{"formula": "orthorhombic LaCoSi2", "sg": "Cmcm, orthorhombic", "xc": "r2SCAN", "remark": "the magnetic order is undecided", "site magnetic moment (max.) [μ_B]": 0.42, "magnetisation μ0M [T]": 0.00, "absolute spin polarisation at the Fermi level [%]": 0.0, "energetic preference for ferromagnetism over the lowest-lying alternative ordering [meV per magnetic atom]": -1}